Simulation summary

vdW-DF-cx run on WNbS₄ (No. 187) finished: density of states within about 0.4 eV of the Fermi level = 0.363 states/eV per atom
MACE-MPA-0 (machine-learned potential) run on Zn₃HgMgS₅ (No. 8), neutral Zn vacancy (V_{Zn}) (site 3 of 3), relative to the pure elements, supercell of 30 atoms finished: formation energy = 3.61 eV